First-principles data

CoCu₂Ga₇(102) surface in P4/mnc, non-spin-polarized / r2SCAN meta-GGA / specific surface energy: 0.86 J m⁻²
RbSn30MoSe32 in P1 / HSE06 hybrid DFT / computed E_gap: 1.07 eV
KTi₂O₂N in P-3m1 / r2SCAN meta-GGA / magnetic moment per atom: 0.00 μB per atom
La₃Ga₃Mo₂O₁₂ in P1 / r2SCAN meta-GGA / magnetic moment per atom: 0.00 μB per atom